orthorhombic Li$_{4}$Ta$_{2}$O$_{5}$ (Pmma, No. 51) by r2SCAN+rVV10 with independent particles and HSE06's gap, where absorption reaches 1 per μm => optical absorption edge taken at α = 1 μm⁻¹ 1.77 eV
rhombohedral BaTiO$_{3}$ (R3m, No. 160) by r2SCAN with independent particles and HSE06's gap, where absorption reaches 1 per μm (remark: by direct transitions alone, 0.37 eV above the indirect gap) => optical absorption edge taken at α = 1 μm⁻¹ 4.33 eV
LiCuS (P63/mmc) by r2SCAN+rVV10 with independent particles and HSE06's gap, where absorption reaches 1 per μm => optical absorption edge taken at α = 1 μm⁻¹ 2.17 eV
rhombohedral K$_{3}$Ag$_{3}$N$_{2}$ (R$\bar{3}$m, No. 166) by an independent-particle absorption spectrum (r2SCAN, shifted to HSE06's gap) => optical absorption edge taken at α = 1 μm⁻¹ 1.76 eV, ε$_{∞}$ (IPA) 6.31, polarization anisotropy of the absorption onset 0.87 eV, calculated absorption onset offset E$_{onset}$ − E$_{g}$ 0.02 eV
Zn2SbBF4 (P212121) by r2SCAN+rVV10 with independent particles and HSE06's gap, where absorption reaches 1 per μm => optical absorption edge taken at α = 1 μm⁻¹ 3.61 eV
BaYCuS3 (Cmcm) by r2SCAN with independent particles and HSE06's gap, where absorption reaches 1 per μm (remark: by direct transitions alone, 0.64 eV above the indirect gap) => optical absorption edge taken at α = 1 μm⁻¹ 2.75 eV
orthorhombic CsLuBeTe$_{3}$ (Cmcm, No. 63) by r2SCAN+rVV10 with independent particles and r2SCAN+rVV10's gap, where absorption reaches 1 per μm (remark: by direct transitions alone, 0.13 eV above the indirect gap) => optical absorption edge taken at α = 1 μm⁻¹ 1.76 eV
cubic CsGeCl$_{3}$ (Pm$\bar{3}$m, No. 221) by r2SCAN+rVV10 with independent particles and HSE06's gap, where absorption reaches 1 per μm => optical absorption edge taken at α = 1 μm⁻¹ 1.28 eV
LiBaSb (P63/mmc) by r2SCAN+rVV10 with independent particles and G0W0's gap, where absorption reaches 1 per μm (remark: by direct transitions alone, 0.22 eV above the indirect gap) => optical absorption edge taken at α = 1 μm⁻¹ 1.86 eV
monoclinic LiNbMoO$_{6}$ (Pc, No. 7) by r2SCAN with independent particles and HSE06's gap, where absorption reaches 1 per μm (remark: by direct transitions alone, 0.65 eV above the indirect gap) => optical absorption edge taken at α = 1 μm⁻¹ 3.99 eV
orthorhombic AlSnO(BO$_{3}$) (Pnma, No. 62) by r2SCAN with independent particles and HSE06's gap, where absorption reaches 1 per μm (remark: 0.35 eV above the gap) => optical absorption edge taken at α = 1 μm⁻¹ 4.01 eV
tetragonal Li$_{2}$BaS$_{2}$ (I4/mmm, No. 139) by r2SCAN+rVV10 with independent particles and HSE06's gap, where absorption reaches 1 per μm (remark: 0.33 eV above the gap) => optical absorption edge taken at α = 1 μm⁻¹ 3.26 eV
orthorhombic SnF$_{2}$ by an independent-particle absorption spectrum (r2SCAN+rVV10, shifted to HSE06's gap) (remark: by direct transitions alone, 0.64 eV above the indirect gap) => optical absorption edge taken at α = 1 μm⁻¹ 4.87 eV
K2NbP2 (Ibam) by r2SCAN+rVV10 with independent particles and HSE06's gap, where absorption reaches 1 per μm => optical absorption edge taken at α = 1 μm⁻¹ 0.82 eV
tetragonal CsAuI3 perovskite (I4/mmm) by r2SCAN+rVV10 with independent particles and HSE06's gap, where absorption reaches 1 per μm (remark: by direct transitions alone, 0.03 eV above the indirect gap) => optical absorption edge taken at α = 1 μm⁻¹ 0.80 eV
hexagonal KSnAs (P6$_{3}$mc, No. 186) by r2SCAN+rVV10 with independent particles and r2SCAN+rVV10's gap, where absorption reaches 1 per μm => optical absorption edge taken at α = 1 μm⁻¹ 1.24 eV
trigonal Mg$_{2}$WTe$_{2}$Cl$_{4}$ (P3m1, No. 156) by r2SCAN+rVV10 with independent particles and HSE06's gap, where absorption reaches 1 per μm => optical absorption edge taken at α = 1 μm⁻¹ 1.33 eV
HfGeTe4 (Pmn21) by r2SCAN+rVV10 with independent particles and r2SCAN+rVV10's gap, where absorption reaches 1 per μm (remark: by direct transitions alone, 0.24 eV above the indirect gap) => optical absorption edge taken at α = 1 μm⁻¹ 0.94 eV
InOBr (Pmmn) by r2SCAN+rVV10 with independent particles and HSE06's gap, where absorption reaches 1 per μm (remark: by direct transitions alone, 0.25 eV above the indirect gap) => optical absorption edge taken at α = 1 μm⁻¹ 3.57 eV
tetragonal CsSn$_{2}$Cl$_{5}$ (I4/mcm, No. 140) by r2SCAN+rVV10 with independent particles and HSE06's gap, where absorption reaches 1 per μm (remark: by direct transitions alone, 0.10 eV above the indirect gap) => optical absorption edge taken at α = 1 μm⁻¹ 3.93 eV
monoclinic SbSCl (Pm, No. 6) by an independent-particle absorption spectrum (r2SCAN+D4, shifted to HSE06's gap) (remark: by direct transitions alone, 0.21 eV above the indirect gap) => optical absorption edge taken at α = 1 μm⁻¹ 2.87 eV
orthorhombic NaCuS (Pnma, No. 62) by r2SCAN+rVV10 with independent particles and HSE06's gap, where absorption reaches 1 per μm (remark: by direct transitions alone, 0.28 eV above the indirect gap) => optical absorption edge taken at α = 1 μm⁻¹ 2.80 eV
CsScSe2 (R-3m), gap: own, wavelength: 589, thickness: 500 by r2SCAN+rVV10 with independent particles and r2SCAN+rVV10's gap, where absorption reaches 1 per μm (remark: by direct transitions alone, 0.78 eV above the indirect gap) => optical absorption edge taken at α = 1 μm⁻¹ 2.39 eV
α-SrUO$_{4}$ by r2SCAN with independent particles and r2SCAN's gap, where absorption reaches 1 per μm (remark: by direct transitions alone, 0.32 eV above the indirect gap) => optical absorption edge taken at α = 1 μm⁻¹ 2.62 eV